Calculated properties

With optB86b-vdW, we obtain for AlGa3SnAs2Se (Cm, #8) (remark: doubtful: it includes the strain energy of another functional's geometry) an alloy formation enthalpy from the I-42m parent compounds Ga4SnAs2Se and Al4SnAs2Se of -0.532 meV per atom.